compound  space group  case  functional  defect formation enthalpy ΔH_f [eV]
GeOsSc  P-62m, #189  Os_Ge^{×} (next to 6 Os and 3 Sc), 27-atom cell, from the pure elements  MACE-MPA-0 (machine-learned potential)  1.94
AlIn7Sb8  Amm2, #38  V_In^{×} (site 2 of 4), 32-atom cell, from the pure elements  PET-OMat-S (machine-learned potential)  2.08
Ag6Cu  I4/mmm, #139  V_Ag^{×} (site 2 of 3), 35-atom cell, Cu-rich  PET-MAD-S 1.6 (machine-learned potential)  0.95
MgCo6GaC2  Fm-3m  neutral Co-on-Mg antisite, 40-atom cell, from the pure elements  r²SCAN  0.68